DFT results

Within rev-vdW-DF2, XeF₂ on clean Rh(111) (coverage 1.01 per nm², reacted: split into Xe (on Rh) and 2 × F (on Rh), 2 Xe-F bonds opened) is found to have a closest bonding distance of adsorbate Xe to surface Rh of 3.02 Å.